Relaxed structures from a DFT study of the aqueous cleavage of the Si-N bond of SiF3-NHSiH3 (a cluster model of silicon nitride) by H3PO4; 6 further explicit waters

They can include metastable forms and fragments. Learned potentials proposed many of the starting structures.

The reactants' complex (3 F, 19 H, 1 N, 10 O, 1 P and 2 Si atoms, singlet), relaxed in B3LYP-D4 in a continuum of water:
36
pbc="F F F"
F 2.836 1.317 0.975
Si 1.627 2.3 1.31
F 1.607 3.342 0.097
F 2.131 3.127 2.58
N 0.158 1.612 1.656
Si -0.656 1.434 3.192
O -1.37 0.573 -0.54
P -0.477 0.39 -1.757
O -0.692 1.589 -2.763
O 1.041 0.584 -1.301
O -0.653 -0.902 -2.511
O 1.959 -1.589 -0.086
O -2.223 -2.836 -1.427
O 1.166 -2.921 -2.275
O 0.209 -2.067 1.94
O -1.993 -1.489 0.758
O -0.688 3.972 -1.649
H -0.382 1.243 0.85
H 0.26 0.842 4.196
H -1.816 0.547 2.964
H -1.126 2.742 3.713
H -1.755 -0.601 0.263
H -0.713 2.502 -2.336
H 1.424 -0.202 -0.807
H 1.8 -2.201 -0.855
H 2.911 -1.615 0.096
H -1.72 -3.665 -1.467
H -1.668 -2.17 -1.912
H 1.799 -2.909 -3.008
H 0.531 -2.185 -2.466
H 0.278 -2.996 2.209
H 0.901 -1.939 1.242
H -1.138 -1.766 1.255
H -2.123 -2.147 -0.013
H 0.042 3.958 -1.007
H -1.484 4.124 -1.116

The products' complex (3 F, 19 H, 1 N, 10 O, 1 P and 2 Si atoms, singlet), relaxed in B3LYP-D4 in a continuum of water:
36
pbc="F F F"
F -0.752 -3.924 0.982
Si -0.193 -2.393 0.979
F 0.904 -2.828 -0.251
F -1.287 -2.016 2.223
N 1.783 1.519 -0.368
Si 3.373 2.382 -0.285
O -3.402 -0.716 -0.152
P -1.952 -0.141 -0.216
O -1.763 0.572 -1.51
O -1.801 0.777 1.046
O -0.923 -1.311 -0.085
O -4.005 -2.035 1.981
O 1.992 -0.83 -1.864
O 1.044 -1.849 1.955
O 0.564 0.849 2.142
O -0.126 -0.278 -3.523
O -0.307 2.869 -1.692
H 1.856 0.607 -0.896
H 3.785 2.632 -1.679
H 3.138 3.633 0.461
H 4.304 1.48 0.42
H -0.922 2.099 -1.62
H 1.402 1.298 0.576
H -0.887 0.852 1.478
H -3.68 -1.21 0.698
H -0.51 -1.058 -3.952
H 1.671 -1.57 -1.314
H 1.264 -0.68 -2.517
H -3.089 -2.147 2.31
H 1.931 -1.945 1.575
H 0.659 1.32 2.984
H 0.83 -0.087 2.302
H 1.041 2.084 -0.856
H -0.776 -0.022 -2.825
H -0.711 3.569 -1.158
H -4.456 -1.5 2.653

An intermediate (3 F, 19 H, 1 N, 10 O, 1 P and 2 Si atoms, singlet), relaxed in B3LYP-D4 in a continuum of water:
36
pbc="F F F"
F 1.421 2.021 -1.644
Si 1.016 0.94 -0.434
F 1.104 2.092 0.775
F 1.04 -0.371 -1.515
N 2.936 0.631 -0.161
Si 3.534 -0.257 1.299
O -1.844 1.219 -2.886
P -1.991 0.87 -1.359
O -2.169 -0.694 -1.348
O -0.69 1.224 -0.613
O -3.147 1.614 -0.78
O -1.263 0.212 2.505
O 0.7 -0.299 0.896
O 0.272 -2.862 0.398
O -2.651 2.386 1.782
O 0.13 -0.022 -4.066
O -2.289 -1.865 0.958
H 3.295 0.168 -1.006
H 3.139 -1.67 1.168
H 2.991 0.396 2.502
H 5.01 -0.138 1.274
H -1.109 0.731 -3.385
H 0.553 -1.256 0.634
H -0.142 -0.859 -4.473
H -1.116 0.196 3.462
H -1.778 1.045 2.305
H 0.605 -0.274 -3.248
H -3.496 2.476 2.249
H 0.826 -3.444 0.942
H -1.476 -2.405 0.869
H -2.036 -1.168 1.606
H -2.891 2.147 0.85
H 3.373 1.561 -0.182
H -0.016 -0.053 1.571
H -2.24 -1.132 -0.427
H 0.4 -3.163 -0.516

An intermediate (3 F, 19 H, 1 N, 10 O, 1 P and 2 Si atoms, singlet), relaxed in B3LYP-D4 in a continuum of water:
36
pbc="F F F"
F 2.497 0.435 0.897
Si 1.104 1.252 1.364
F 1.99 2.534 1.824
F 0.745 0.06 2.41
N -0.455 2.185 2.046
Si -0.767 3.888 1.507
O 1.073 -0.122 -2.174
P -0.061 0.315 -1.307
O -0.997 1.261 -2.157
O -0.883 -0.77 -0.632
O 0.452 1.287 -0.145
O 2.426 -2.417 -2.231
O 0.454 -4.252 -1.864
O -2.564 0.411 1.15
O 0.124 -2.883 0.299
O -3.057 2.203 -0.834
O 2.618 -2.314 0.512
H -0.41 2.174 3.074
H -0.381 4 0.09
H 0.054 4.759 2.369
H -2.207 4.154 1.7
H -3.069 1.581 -0.066
H -1.806 1.627 -1.671
H -0.3 -2.005 -0.064
H 1.932 -1.552 -2.263
H 3.102 -2.371 -2.924
H 0.8 -5.15 -1.739
H 1.229 -3.702 -2.143
H -2.034 -0.179 0.557
H -3.157 -0.16 1.659
H 1.109 -2.652 0.493
H 0.175 -3.511 -0.506
H -1.276 1.585 1.818
H -3.897 2.063 -1.296
H 2.768 -2.375 -0.461
H 2.671 -1.358 0.708

An intermediate (3 F, 19 H, 1 N, 10 O, 1 P and 2 Si atoms, singlet), relaxed in B3LYP-D4 in a continuum of water:
36
pbc="F F F"
F -0.081 -2.325 1.406
Si 0.994 -1.026 1.09
F 2.011 0.331 0.938
F 2.24 -1.894 1.819
N 0.512 -0.307 2.839
Si -0.585 1.132 2.942
O -1.094 -1.612 -1.431
P -1.441 -0.262 -0.677
O -1.57 0.891 -1.62
O -0.346 -0.064 0.393
O -2.827 -0.489 0.016
O -0.046 0.526 -3.838
O -2.736 -2.251 1.918
O -0.213 3.226 -1.213
O 2.261 2.131 -1.064
O 2.031 0.012 -2.425
O 1.374 -1.632 -0.518
H 1.396 -0.086 3.313
H -1.949 0.705 2.593
H -0.056 2.197 2.075
H -0.54 1.564 4.359
H -0.138 -1.856 -1.272
H -1.775 -2.434 1.851
H 1.788 -0.66 -1.699
H -0.393 -0.217 -4.357
H -0.7 0.667 -3.107
H 0.114 -1.075 3.394
H -3.175 -3.087 1.698
H -2.847 -1.193 0.751
H -0.371 3.776 -1.995
H 2.163 0.92 -1.924
H 2.209 1.659 -0.207
H 1.209 0.145 -3.028
H -0.75 2.409 -1.358
H 1.949 -2.411 -0.517
H 1.384 2.594 -1.144

An intermediate (3 F, 19 H, 1 N, 10 O, 1 P and 2 Si atoms, singlet), relaxed in B3LYP-D4 in a continuum of water:
36
pbc="F F F"
F -0.655 1.571 -2.869
Si -0.845 0.947 -1.372
F -1.463 -0.495 -2.098
F -0.238 2.416 -0.717
N -2.259 1.097 -0.401
Si -2.759 2.508 0.493
O 2.748 1.143 -0.474
P 1.984 -0.22 -0.637
O 2.575 -0.999 -1.75
O 2.09 -1.014 0.72
O 0.472 0.082 -0.797
O -0.212 -2.838 0.934
O 1.034 0.349 2.678
O -1.471 -0.666 1.949
O 1.526 2.654 1.304
O -0.797 -2.946 -1.508
O 1.447 -3.258 -2.645
H -3.005 0.437 -0.616
H -4.114 2.211 1.022
H -1.853 2.778 1.634
H -2.841 3.733 -0.342
H 2.39 1.767 0.231
H -1.738 -0.118 1.183
H 1.722 -0.527 1.531
H -0.571 -2.922 -0.479
H 0.7 -2.489 0.92
H 1.2 1.271 2.366
H 1.412 0.285 3.568
H -0.741 -2.082 1.315
H -0.658 -0.232 2.29
H 1.846 3.523 1.591
H 0.76 2.814 0.714
H -1.088 -2.025 -1.747
H 0.099 -3.107 -2.009
H 1.913 -2.424 -2.368
H 1.393 -3.224 -3.613

An intermediate (3 F, 19 H, 1 N, 10 O, 1 P and 2 Si atoms, singlet), relaxed in B3LYP-D4 in a continuum of water:
36
pbc="F F F"
F -0.451 1.019 -2.259
Si -0.034 1.916 -0.886
F 0.45 2.661 0.542
F 0.824 3.04 -1.834
N 1.618 0.852 -0.811
Si 2.957 1.303 -1.928
O -1.354 -1.624 -0.982
P -1.784 -0.545 0.045
O -0.765 0.583 0.195
O -1.996 -1.194 1.439
O -3.157 -0.037 -0.455
O -1.502 2.829 -0.922
O -3.661 2.253 0.451
O -0.747 -3.29 2.073
O 0.929 0.16 2.483
O 1.709 -2.274 1.614
O 1.139 -2.091 -1.006
H 1.387 -0.142 -0.969
H 3.525 2.597 -1.507
H 2.451 1.31 -3.312
H 3.985 0.244 -1.784
H -0.348 -1.861 -1.013
H 0.275 0.404 1.797
H -1.473 -2.065 1.676
H -2.847 2.616 -0.013
H -1.877 2.87 -1.812
H -3.466 0.885 -0.07
H -4.422 2.696 0.045
H -0.94 -4.01 1.452
H 0.21 -3.065 1.934
H 1.968 0.881 0.154
H 0.418 0.092 3.304
H 1.516 -1.371 1.984
H 2.547 -2.565 2.004
H 1.469 -2.819 -1.554
H 1.447 -2.259 -0.076

An intermediate (3 F, 19 H, 1 N, 10 O, 1 P and 2 Si atoms, singlet), relaxed in B3LYP-D4 in a continuum of water:
36
pbc="F F F"
F 2.056 -0.275 1.643
Si 1.13 0.991 1.066
F 2.458 1.934 1.003
F 0.167 0.896 2.379
N 0.141 2.581 0.581
Si 0.721 3.554 -0.848
O 0.682 -0.567 -2.661
P -0.252 -0.061 -1.534
O -0.986 1.173 -1.915
O -1.182 -1.258 -1.144
O 0.682 0.161 -0.28
O 2.516 -2.221 -2.161
O -1.49 -1.563 2.63
O -2.992 -0.729 0.505
O -0.262 -3.191 0.708
O -2.729 1.947 0.012
O 2.444 -2.773 0.456
H 0.171 3.196 1.406
H 1.514 2.681 -1.728
H 1.562 4.622 -0.27
H -0.462 4.121 -1.52
H -3.039 0.256 0.47
H -2.301 1.742 -0.853
H -0.568 -2.655 -0.054
H 1.437 -1.251 -2.43
H 3.382 -1.831 -2.36
H -0.991 -2.186 2.054
H -0.875 -0.829 2.794
H -2.54 -0.957 1.357
H -1.972 -1.029 -0.473
H 1.503 -3.047 0.57
H -0.65 -4.071 0.582
H -0.868 2.361 0.479
H -3.412 2.61 -0.169
H 2.534 -2.431 -1.182
H 2.472 -1.9 0.889
